First-principles data

r2SCAN+rVV10 predicts that NaPbBiBr₆ (P3̄1c) has a field gradient Vzz (Bi) of 1.90 ×10²¹ V/m², a field gradient's asymmetry (Bi) of 0.00, a quadrupole coupling size (Bi) of 19.4 MHz, a highest NQR line (Bi) of 3.23 MHz, a field gradient Vzz (Br) of -19.9 ×10²¹ V/m² and a field gradient's asymmetry (Br) of 0.81.
r2SCAN meta-GGA gives Ta5Nb6Pd (Immm) a nearest neighbours (Ta–Nb) of 2.79 Å and a nearest neighbours (Nb–Pd) of 2.83 Å.
r2SCAN meta-GGA gives Hf3Cu4Si4 (Immm) a plasma frequency of 3.67 eV, a rms Fermi velocity of 4.35 ×10⁵ m/s, a resistivity times mean free path of 17.6 ×10⁻¹⁶ Ω m², a lowest plasma frequency of 3.32 eV, a highest plasma frequency of 4.20 eV and a resistivity times mean free path along best axis of 13.4 ×10⁻¹⁶ Ω m².
r2SCAN+rVV10 predicts that Rb2SnBr6 (I4/m) has a formation energy of -1.40 eV per atom.
Experiment gives BaNd2S4 (Pnma) a density of 4.83 g/cm³ (CaFe2O4 type, X-ray density). r2SCAN+rVV10 predicts that BaNd2S4 (Pnma) (remark: 4f levels left out) has an energy above hull of 0.0 meV/atom and a density of 4.92 g/cm³.
r2SCAN+rVV10 predicts that AgInBr₄ (P4̄2c) has a volume of 33.0 Å³ per atom.
r2SCAN+rVV10 predicts that C₆H₁₀ClNO (C2/c) has a mean Bader basin volume (C) of 7.5 Å³, a mean Bader basin volume (H) of 6.2 Å³, a mean Bader basin volume (O) of 17.8 Å³, a mean Bader basin volume (N) of 13.1 Å³ and a mean Bader basin volume (Cl) of 29.1 Å³.
r2SCAN meta-GGA predicts that MgTaNiIr (F4̄3m) has a cohesive energy with spin-orbit coupling of 5.49 eV/atom.
r2SCAN meta-GGA predicts that Sr₃Pt₄Ga₄ (Immm) has a states at the Fermi level of 0.50 per eV per atom.
r2SCAN meta-GGA gives BaMn₂Sn₂ (I4/mmm) an interband ε2 (3 eV) of 14 and an interband ε2 (5 eV) of 7.5.
r2SCAN+rVV10 predicts that Ni₂HfTe₃ (P2₁/m) has a calculated band gap of 0.00 eV.
r2SCAN meta-GGA gives Sc₆GeS₄ (Cmcm) a mean Bader basin volume (Sc) of 12.3 Å³, a mean Bader basin volume (Ge) of 34.0 Å³ and a mean Bader basin volume (S) of 24.7 Å³.
r2SCAN+rVV10 gives AuClF2 (Pnna) a mean Bader basin volume (Au) of 17.6 Å³, a mean Bader basin volume (Cl) of 22.4 Å³ and a mean Bader basin volume (F) of 14.8 Å³.
r2SCAN meta-GGA gives CsTaCl₂F₄ (P4₂/mcm) an electron density of states mass of 17 m_e, an effective density of conduction states at 300 K of 1.7e+21 per cm³, a distance to the next conduction band of 0.00 eV, a hole mass of 8.4 m_e, a hole density of states mass of 19 m_e and an effective density of valence states at 300 K of 2e+21 per cm³.
r2SCAN meta-GGA predicts that sodium trichloride (NaCl₃) (Pm3̄n) has a volume of 20.4 Å³ per atom.
r2SCAN meta-GGA predicts that V₄AlC₂Sb (P6̄m2) has a formation energy of -0.41 eV per atom.